Simulation summary

crystal, system, functional, Ge-N distance (bond to the leaving group) [Å], magnitude of the imaginary frequency [cm-1]
third transition state in the aqueous cleavage of the Ge-N bond of GeF3-NHGe(OH)3 (a cluster model of the oxidised surface of a nitride of Ge) by F⁻, "3 further explicit waters, etchant at 1 mol/L, associative path; at this point: 3 H transfers", B3LYP-D4/C-PCM, 1.944, 552